First-principles data

r2SCAN on HSE06 geometries gives the Zn_In–N_O pair in bixbyite diindium trioxide (charge -1, spin 1/2, on the In site with 6 O at a mean 2.19 Å, about C1 symmetry, nucleus: N with 3 In at 2.11 to 2.16 Å, part of the defect and with the most spin) a quadrupole coupling eQVzz/h of ¹⁴N of 4.70 MHz and a net spin on the atom (in its Voronoi cell) of 0.871 electrons. r2SCAN on HSE06 geometries gives the Fe_Al defect in AlN (aluminium nitride) (charge 0, spin 5/2, about C3v symmetry, nucleus: N with 3 Al at 1.88 to 1.89 Å and 1 Fe at 1.95 Å, 1.95 Å from the atom with the most spin, mean of 3 alike) a quadrupole coupling eQVzz/h of ¹⁴N of 0.30 MHz and a net spin on the atom (in its Voronoi cell) of 0.193 electrons. r2SCAN on HSE06 geometries gives Mg on B's site next to interstitial H in BN in F-43m (charge +1, spin 1/2, about Cs symmetry, nucleus: N with 4 B at 1.55 to 1.57 Å, 2.36 Å from the atom with the most spin, mean of 2 alike) (remark: probably depends on the cell's size) a quadrupole coupling eQVzz/h of ¹⁴N of 0.31 MHz and a net spin on the atom (in its Voronoi cell) of 0.048 electrons. r2SCAN on HSE06 geometries gives Cd on Ga's site next to In on Ga's site in wurtzite GaN in P63mc (charge +1, spin 1, about C1 symmetry, nucleus: N with 3 Ga at 1.93 to 1.95 Å and 1 Cd at 2.20 Å, 3.54 Å from the atom with the most spin) a quadrupole coupling eQVzz/h of ¹⁴N of 0.96 MHz and a net spin on the atom (in its Voronoi cell) of 0.256 electrons. r2SCAN on HSE06 geometries predicts that the Ti_Si–Mg_Si pair in β-trisilicon tetranitride in P6_3/m (charge -1, spin 1/2, about C1 symmetry, nucleus: N with 3 Si at 1.73 to 1.77 Å, 2.85 Å from the atom with the most spin) has a quadrupole coupling eQVzz/h of ¹⁴N of -1.43 MHz and a net spin on the atom (in its Voronoi cell) of 0.091 electrons. PBEsol on HSE06 geometries gives the N_i–Ta_Hf pair in monoclinic hafnium(IV) oxide in P2_1/c (charge -3, spin 1/2, about C1 symmetry, nucleus: N with 1 Ta at 2.10 Å, 3 Hf at 2.12 to 2.23 Å and 1 O at 2.38 Å, part of the defect, 2.1 Å from the atom with the most spin) (remark: the sign means little, as η is near 1) a quadrupole coupling eQVzz/h of ¹⁴N of -0.57 MHz. r2SCAN on HSE06 geometries predicts that the V_O–N_O pair in cubic yttrium sesquioxide (charge 0, spin 1/2, about C1 symmetry, nucleus: N with 4 Y at 2.20 to 2.28 Å, part of the defect, 4.51 Å from the atom with the most spin) has a quadrupole coupling eQVzz/h of ¹⁴N of -0.61 MHz and a net spin on the atom (in its Voronoi cell) of 0.034 electrons. r2SCAN on HSE06 geometries predicts that the P_Si–P_Si pair in Si2N2O (disilicon dinitride oxide) in Cmc2_1 (charge +1, spin 1/2, about C1 symmetry, nucleus: N with 1 P at 1.67 Å and 2 Si at 1.75 to 1.76 Å, 1.67 Å from the atom with the most spin) (remark: this charge is never the stable one) has a quadrupole coupling eQVzz/h of ¹⁴N of -2.75 MHz and a net spin on the atom (in its Voronoi cell) of 0.080 electrons.